Simulation summary

Calculations on fluorinated m-ZrO₂(1̄11) (18.0 F/nm²) with adsorbed HCOOH (intact molecule, surface coverage 0.75 nm^-2) with r²SCAN+rVV10 (remark: the surface is metastable, as it has a lower form; a bond of the surface opens) yield a shortest adsorbate–surface O–Zr distance of 2.23 Å, a minimum H-bond length, adsorbate O-H···F (H···acceptor distance) of 1.59 Å, a largest change in C–O bond distance upon adsorption of -0.055 Å, a largest change in O–H bond distance upon adsorption of 0.029 Å and a largest change in C–H bond distance upon adsorption of -0.006 Å.